DFT results

Cs2(ClO4)Br (space group I-42m)
functional: DFT-HSE06
theoretical band gap: 5.3 eV

Cs2ClF3 (space group I4mm)
functional: DFT-HSE06
theoretical band gap: 5.0 eV

LiCaSb (space group P-62m)
functional: DFT-HSE06
theoretical band gap: 1.5 eV

AcCuOS (space group Cmme)
functional: r²SCAN+D4
theoretical band gap: 1.6 eV

Mg2ZnCl6 (space group P-31m)
functional: DFT-HSE06
theoretical band gap: 6.3 eV

K2LiVO4 (space group I-4)
functional: GW (G0W0@r²SCAN)
theoretical band gap: 6.9 eV

MgCuAs (space group Pnma)
functional: DFT-HSE06
theoretical band gap: 0.1 eV

La2WO6 (space group Ccce)
functional: DFT-HSE06
theoretical band gap: 4.6 eV